DFT results

Within r2SCAN with spin–orbit coupling, Cs3KCu2Cl6 (space group P-3m1) is found to have a valence spin splitting of 0.00 meV, a valence spin splitting coefficient α of 0.00 eV Å, a conduction spin splitting of 0.00 meV and a conduction spin splitting coefficient α of 0.00 eV Å.